{"compound": "AgCo", "space_group": "P-6m2, No. 187", "system": "ferromagnetic", "method": "SCAN", "D(E) averaged from about 0.4 eV below to about 0.4 eV above E_F [states/eV per atom]": 0.564, "spin polarization near the Fermi level [%]": -53.32, "largest local spin magnetic moment μ_spin [μB]": 2.029}
{"compound": "Cu2TeSe", "space_group": "P3m1", "method": "revPBE", "D(E) averaged from about 0.4 eV below to about 0.4 eV above E_F [states/eV per atom]": 0.345}
{"compound": "W₃TaSi₈", "space_group": "C2/m, No. 12", "method": "PBE", "D(E) averaged from about 0.4 eV below to about 0.4 eV above E_F [states/eV per atom]": 0.210}
{"compound": "InAuI₄", "space_group": "P-3m1, No. 164", "method": "LDA (VWN)", "D(E) averaged from about 0.4 eV below to about 0.4 eV above E_F [states/eV per atom]": 0.806}
{"compound": "Cr₂OSe", "space_group": "P-4m2, No. 115", "system": "ferromagnetic", "method": "SCAN", "D(E) averaged from about 0.4 eV below to about 0.4 eV above E_F [states/eV per atom]": 0.263, "spin polarization near the Fermi level [%]": 17.35, "largest local spin magnetic moment μ_spin [μB]": 2.878}
{"compound": "Cu₄Ag₂PtNi", "space_group": "P4/mmm, No. 123", "system": "(001) plane strained biaxially by +2.4%", "method": "PBEsol", "D(E) averaged from about 0.4 eV below to about 0.4 eV above E_F [states/eV per atom]": 0.467, "total energy per atom referenced to zero strain [meV atom⁻¹]": 5.509, "mean biaxial stress (tension positive) [GPa]": 2.794}
{"compound": "barium ferroniobate", "space_group": "P4/mmm, No. 123", "system": "ordered, space group P4/mmm, 33% unlike pairs", "method": "WC", "remark": "not the ground state", "D(E) averaged from about 0.4 eV below to about 0.4 eV above E_F [states/eV per atom]": 0.213, "spin polarization near the Fermi level [%]": -38.01, "largest local spin magnetic moment μ_spin [μB]": 3.374}
{"compound": "CrTiCN", "space_group": "Cm", "system": "+2.4% biaxial strain in the (001) plane", "method": "LDA", "D(E) averaged from about 0.4 eV below to about 0.4 eV above E_F [states/eV per atom]": 0.432, "largest local spin magnetic moment μ_spin [μB]": 1.733}
{"compound": "MoNbO₄", "space_group": "C2/m, No. 12", "method": "LDA", "D(E) averaged from about 0.4 eV below to about 0.4 eV above E_F [states/eV per atom]": 0.296}
{"compound": "Al₄Zr₈CN₃", "space_group": "P-3m1, No. 164", "method": "r2SCAN", "D(E) averaged from about 0.4 eV below to about 0.4 eV above E_F [states/eV per atom]": 0.360}
{"compound": "Ti₃ZrSe₈", "space_group": "P-4m2, No. 115", "system": "+2% biaxial strain parallel to (100), zero out-of-plane strain", "method": "PBEsol", "D(E) averaged from about 0.4 eV below to about 0.4 eV above E_F [states/eV per atom]": 0.411, "total energy per atom referenced to zero strain [meV atom⁻¹]": 6.265, "mean biaxial stress (tension positive) [GPa]": 2.229}
{"compound": "cubic spinel Rh₂CuO₄", "system": "[110] axis strained uniaxially by +1.5%", "method": "PBE", "remark": "doubtful", "D(E) averaged from about 0.4 eV below to about 0.4 eV above E_F [states/eV per atom]": 0.638, "spin polarization near the Fermi level [%]": -29.59}
{"compound": "Zr₃CN₂", "space_group": "C2/m, No. 12", "system": "ordered, space group C2/m, 50% unlike pairs", "method": "r2SCAN", "D(E) averaged from about 0.4 eV below to about 0.4 eV above E_F [states/eV per atom]": 0.282}
{"compound": "WHf₃Si₈", "space_group": "Amm2, No. 38", "method": "PBEsol", "D(E) averaged from about 0.4 eV below to about 0.4 eV above E_F [states/eV per atom]": 0.406}
{"compound": "niobium diantimonide", "space_group": "C2/m, No. 12", "method": "PBEsol", "D(E) averaged from about 0.4 eV below to about 0.4 eV above E_F [states/eV per atom]": 0.252}
{"compound": "ReSnS₃Se", "space_group": "P3m1, No. 156", "system": "(0001) plane strained biaxially by +1.5%", "method": "PBE+D3(BJ)", "D(E) averaged from about 0.4 eV below to about 0.4 eV above E_F [states/eV per atom]": 0.392, "total energy per atom referenced to zero strain [meV atom⁻¹]": 5.598, "mean biaxial stress (tension positive) [GPa]": 2.942}
{"compound": "CoVSi", "space_group": "Pnma, No. 62", "system": "(100) plane strained biaxially by -1%", "method": "PBE", "D(E) averaged from about 0.4 eV below to about 0.4 eV above E_F [states/eV per atom]": 0.760, "total energy per atom referenced to zero strain [meV atom⁻¹]": 3.092, "mean biaxial stress (tension positive) [GPa]": -4.049}
{"compound": "W3NbO8", "space_group": "P2/m", "method": "PBE", "D(E) averaged from about 0.4 eV below to about 0.4 eV above E_F [states/eV per atom]": 0.364}
{"compound": "Zr₄Se₅S₃", "space_group": "Cm, No. 8", "method": "GFN1-xTB (tight binding)", "D(E) averaged from about 0.4 eV below to about 0.4 eV above E_F [states/eV per atom]": 0.966}
{"compound": "NbSi5C6", "space_group": "P3m1", "method": "PBE", "D(E) averaged from about 0.4 eV below to about 0.4 eV above E_F [states/eV per atom]": 0.197}
{"compound": "NbRu2IrO8", "space_group": "Imm2", "system": "at 10 GPa", "method": "PBEsol", "D(E) averaged from about 0.4 eV below to about 0.4 eV above E_F [states/eV per atom]": 0.453}
{"compound": "ScBN₂", "space_group": "Cm, No. 8", "method": "LDA", "D(E) averaged from about 0.4 eV below to about 0.4 eV above E_F [states/eV per atom]": 0.104}
{"compound": "Co₂Mo₂TiSi₃", "space_group": "Cmcm, No. 63", "system": "under 2 GPa pressure", "method": "r2SCAN+rVV10", "D(E) averaged from about 0.4 eV below to about 0.4 eV above E_F [states/eV per atom]": 0.415}
{"compound": "klockmannite cupric selenide", "system": "+1.5% biaxial strain parallel to (0001), zero out-of-plane strain", "method": "PBEsol", "D(E) averaged from about 0.4 eV below to about 0.4 eV above E_F [states/eV per atom]": 0.366}